First-principles data

diamond cubic Si in Fd-3m, C on Si's site next to interstitial Cr, net spin 5 μB at charge +1 and 4 μB at charge 0, in a metastable form at charge 0 by HSE06 hybrid DFT (remark: the pair isn't bound at some charges; a lower electronic state isn't ruled out; from an extrapolated curve; such barriers missed their lab check, and real ones can be far lower) => classical barrier for electron capture at charge state +1 (configuration-coordinate diagram) 0.01 eV, classical thermal barrier for hole capture from the 1D configuration-coordinate model, starting charge state 0 1.70 eV
bare α-Al2O3(0001), reaction SiH2(NEt2)2 → SiH2(NEt2)* + NEt2* (dissociative adsorption), cell area 1.37 nm² by HSE06-D3(BJ)//r²SCAN+rVV10 (remark: not checked against measurements) => pre-reaction adsorption energy (negative = energetically favorable) -3.59 eV, ΔE_rxn (separated reactants → product) -2.15 eV, reaction energy from the separated reactants to the product, at the best site found -2.34 eV
vacant O site near the interface of the Hf₀.₅Zr₀.₅O₂/SiO₂ stack on the (001) face of Si, 2.7 Å into the amorphous Hf0.5Zr0.5O2 from interface 2, the first interface of SiO2 with Hf0.5Zr0.5O2, at a site bonded to 1 Hf + 2 Zr by TASK (remark: one site in one model; includes a wider rearrangement of the stack; not converged with the cell's size; a lower structure may be missing; the same calculation in HSE06 missed its lab check) => defect effective U parameter centered on charge state +1 -0.55 eV
β-gallium(III) oxide, Ga-site Zn complexed with an O vacancy, charge +1, O position with CN 3 and d(O–Ga) = 1.84–1.94 Å, plus Ga position with CN 4 and d(Ga–O) = 1.84–1.87 Å by r2SCAN meta-GGA (remark: such values missed their lab check) => O 1s initial-state CLS (binding-energy scale, perfect-crystal reference) of one atom at a distance of 3.7 Å from the defect centre 0.55 eV, O 1s initial-state CLS (binding-energy scale, perfect-crystal reference) of one atom at a distance of 3.8 Å from the defect centre 0.57 eV, initial-state O 1s core-level binding-energy shift relative to the perfect crystal (single atom 3.9 Å from the defect center, lower value of the 2 inequivalent sites at that distance) 0.21 eV, initial-state O 1s core-level binding energy shift relative to the pristine crystal for an atom 3.9 Å from the defect center (higher value of 2 inequivalent site types at that distance) 0.31 eV, O 1s initial-state CLS (binding-energy scale, perfect-crystal reference) of one atom at a distance of 4.0 Å from the defect centre 0.32 eV, initial-state O 1s core-level shift (CLS) in binding energy vs. pristine bulk, mean over 2 atoms 4.9 Å from the defect centre 0.57 eV
the reaction (CH3)2NNH2* → CH3N(CH2)NH2* + H* on Ru(0001) precovered with 2.9 PF3 per nm², 1.02 nm² cell by harmonic transition-state theory on r²SCAN+rVV10//rev-vdW-DF2 (remark: the same calculation in rev-vdW-DF2 missed its lab check on clean surfaces' barriers; may be too fast, as any rise to the separated fragments isn't counted) => log10 of the rate constant of the forward reaction in s⁻¹ at 200 °C 6.4, log10 of the rate constant of the forward reaction in s⁻¹ at 300 °C 7.5, log10 of the rate constant of the forward reaction in s⁻¹ at 400 °C 8.3
hydroxylated cubic bixbyite Y₂O₃(111) (3.1 bridging OH/nm²), N atom (in C6H18N3Ti; bonded to 2 C and Ti, and to Y of the surface; one of 2 alike) of the adsorbed product of the step O-H* + Ti(NMe2)4 → O-Ti(NMe2)3* + HNMe2, 0.52 nm⁻² coverage by PBEsol ΔSCF on r²SCAN+rVV10 geometries (remark: its lab check passed, but had no case like this; the product may have lower forms) => EB(N 1s) (adsorbate-free surface E_vac = 0, calibrated to one experimental line) 402.39 eV
polar orthorhombic (space group No. 29) Hf₀.₅Zr₀.₅O₂ co-substituted with Al (3.12% of cation sites) and Sc (3.12% of cation sites) plus compensating O-site vacancies (1.56% of O sites), zero pressure, single Hf₁₅Zr₁₅AlScO₆₃ SQS realization, uniform (no nucleation or domain walls) switching via Pbcm with through-plane O displacement past the cations by r²SCAN+rVV10 => mean anion shift relative to the cation sublattice 0.744 Å, anion effective charge Z_eff averaged over its displacement -2.02 e
stibnite Sb2S3 in Pnma, Pd on Sb's site, on the 4c site with 5 S neighbours at a mean 2.70 Å by r²SCAN+rVV10 with HSE06 band edges => ZPL energy for hole capture by the -3 charge state 0.97 eV, E_rel (h⁺ capture at q = -3) 0.45 eV, classical hole capture barrier from the configuration coordinate diagram (initial charge -3) 0.15 eV
a-InGaZnO₄ terminated by OH at an areal density of 6.9 nm⁻², band of the Ga-O stretch of OH bonded to Ga (mixed with the bend of OH bonded to two Zn; the lower in wavenumber of 2 such; one mode per cell), 1.2 nm² surface cell by r²SCAN+rVV10 (remark: one small patch, and a learned potential made the glass) => share of the assigned vibration in the band 58 %
monoclinic hafnia in P2₁/c, Hf-site Mg complexed with an O vacancy, 4-fold Hf-coordinated O site, mean distance 2.20 Å, total magnetic moment 1 μB for q = -1 and 0 μB for q = -2, metastable configuration for q = -1 by DD-r²SCAN (remark: such values missed their lab check) => relaxation energy in charge state -1, from the equilibrium geometry of charge state -2 1.03 eV, Huang-Rhys parameter for charge state -1, from the relaxed geometry of charge state -2 31, effective harmonic phonon energy of the q = -1 potential energy curve in the -1/-2 configuration coordinate diagram 27 meV, relaxation energy in charge state -2, from the equilibrium geometry of charge state -1 1.02 eV, Huang-Rhys parameter for charge state -2, from the relaxed geometry of charge state -1 30, effective harmonic phonon energy of the q = -2 potential energy curve in the -1/-2 configuration coordinate diagram 28 meV
SiO₂ (amorphous, 4.1 surface OH per nm²), O atom (in C2H7O2Si; bonded to C and Si; accepting an H bond from O) of the adsorbed product of the step O-SiMe(OMe)2* + H2O → O-SiMe(OH)(OMe)* + MeOH (earlier: SiMe(OMe)3 binds at O-H and loses OMe as MeOH), 0.69 nm⁻² coverage by HSE06 ΔSCF on r²SCAN+rVV10 geometries (remark: not checked against measurements; one small patch, and a learned potential made the glass; the surface is metastable, as it has a lower form; the product may have lower forms) => core-level O 1s binding-energy shift (relative to O bonded to C and Si in gaseous SiMe(OMe)3) 0.39 eV
lone V adatom on a suspended 1T-PtSe₂ sheet, one layer thick, with a single Pt vacancy, adatom site after deposition from below by r²SCAN+rVV10 (remark: this method missed its lab check) => vertical displacement from the sheet midplane, upward positive -1.29 Å
β-Si₃N₄(0001) with respective NH₂ and NH surface densities of 6.0 and 6.0 nm⁻², reaction N-SiH2(NEt2)* + NH3 + NH3 → N-SiH2(NH2)* + HNEt2 + NH3 (co-reactant's ligand exchange; following N-H* + SiH2(NEt2)2 → N-SiH2(NEt2)* + HNEt2; the grafted Si is bonded to one NH of the surface), cell area 1.50 nm² by HSE06-D3(BJ)//r²SCAN+rVV10 (remark: r2SCAN+rVV10 missed its lab check on barriers) => activation energy Ea measured from the adsorbed state 1.23 eV, ETS relative to the separated reactants 0.53 eV, reverse energy barrier from the product state before desorption 1.16 eV
wurtzite gallium(III) nitride in P6₃mc, Ga-site Ca complexed with Ga-site Cd, charge -1, spin 1/2, about Cs symmetry, nucleus: N with 4 Ga at 1.93 to 1.96 Å, 2.91 Å from the atom with the most spin, mean of 2 alike by HSE06 hybrid DFT => spin-up minus spin-down p occupation in the atom's PAW sphere 0.028 electrons
clean (11-20) AlN, neutral Sc atom on Al's site, cell area 1.07 nm² by r²SCAN+rVV10 (remark: this method missed its lab check) => surface segregation energy from the fifth layer, negative if favourable -1.23 eV, segregation energy from the fifth atomic layer to the second atomic layer (negative if favourable) -0.14 eV, E_seg(5→3), negative when segregation is favoured -0.09 eV, segregation energy from the fifth atomic layer to the fourth atomic layer (negative if favourable) 0.03 eV
B-tantala, Ta-site Pd by DD-RSH-CAM (remark: a charge may not be stable) => FWHM at 300 K of the luminescence from electron capture by a centre of charge -1 0.83 eV
initially bare Rh(111), after adsorbing 24.1 F per nm², reaction HF(g) → F(surface) + 1/2 H2(g), 0.75 nm² cell by r²SCAN+rVV10 (remark: this method missed its lab check; a rebuilt layer, which a real surface needn't reach; r2SCAN+rVV10's magnetism here may be an artefact) => average ΔE of reaction over the coverage range from zero to the present coverage 0.44 eV
freestanding Ga₂O₃ membrane with (100) faces and 6 cation layers, taken from the β polymorph (C2/m), indexed on a 12.2 × 3.0 × 5.8 Å cell, 2×1 cell, bare, doped with 1 Sn for Ga and 1 N for O per 35 Å² cell, dopants in the middle layers by r²SCAN on r²SCAN+rVV10 geometries (remark: not checked against measurements) => solution energy (taking up rutile SnO2 and NH3 and giving off β-Ga2O3 and H2O) 1.901 eV per Sn, magnitude of the doping-induced change in the vacuum-level step 0.17 eV
TiSi₂(111) surface reaction Ti(CH₃)Cl₃* → Ti(CH₃)Cl₂* + Cl* (C54 structure, Si-terminated slab, 5.9 at./nm² of preadsorbed I), supercell area of 1.36 nm² by RPBE//rev-vdW-DF2 (remark: the layer has a lower arrangement that the search missed; any barrier to entering the layer is left out) => transition-state energy relative to the gas-phase reactant 1.11 eV
atomic N adsorbate on a free-standing single layer of MoSe₂, coverage 0.66 per nm², reacted: SeN (with Se from the surface, on Mo) by ωB97M-V//r²SCAN+rVV10 (remark: not checked against measurements; other products may be lower) => reactive adsorption energy relative to the gas-phase molecule (negative = exothermic) -2.55 eV
perovskite-structured GdScO₃, (111) film at 0% biaxial strain, space group Pnma, pseudocubic axes a ≤ b ≤ c, single domain at 0 K and fixed strain by DFT-LDA (remark: not checked against measurements; functionals give different space groups) => average total (electronic + ionic) dielectric constant 26.8, out-of-plane static κ 25.0, static dielectric constant ε0 in the a direction 29.6, static dielectric constant along b 25.4, static dielectric constant along c 25.4
the reaction SiCl4* → SiCl3* + Cl* on Ni-terminated δ-Ni2Si(100) (axes b < a < c) precovered with 5.7 CO per nm², 1.05 nm² cell by harmonic transition-state theory on r²SCAN+rVV10//rev-vdW-DF2 (remark: the same calculation in rev-vdW-DF2 missed its lab check on clean surfaces' barriers; the layer rearranges into a higher form than its reference, and a lower one may exist; any barrier to entering the layer is left out; may be too fast, as any rise to the separated fragments isn't counted) => log10 of the reactive sticking probability at 300 °C, assuming no blocking by the layer -4.9
C in Fd-3m, Mg on C's site next to interstitial C, charge -1, C1 but nearly Cs symmetry, local vibrational mode: the 2nd highest of 2 found about its light atoms, mostly of atoms other than the defect's C by RPBE at r²SCAN's lattice => harmonic vibrational frequency 1592 cm-1
OH⁻ attack on a SiF₃-OSiH₃ cluster representing SiO₂ with Si–O bond rupture in aqueous medium, 6 extra explicit H2O, [etchant] = 1 M, associative pathway by r²SCAN-D4/SMD//B3LYP-D4 (remark: this method missed its lab check; the change with temperature is unreliable) => log10(k_Eyring/s⁻¹) per bond at 80 °C with 1 mol/L etchant 6.3